First-principles data

* isolated Cu adatom on Cu(100) with 0.25 ML of In substituted into the surface layer: GGA-PBEsol (remark: not checked against measurements; the adatom is metastable, as it's lower once it enters or rearranges the surface; the added element's arrangement is assumed) activation energy for adatom hopping along the easiest direction 0.544 eV, barrier for replacement of a surface-layer atom by the adatom (exchange process) 0.300 eV